{"compound": "BaSc4Ir4", "space_group": "P4/nmm", "method": "r2SCAN meta-GGA", "average volume per atom [Å³/atom]": 21}
{"compound": "AgNiVO4", "space_group": "Pnma", "method": "r²SCAN+rVV10", "compression modulus [GPa]": 129}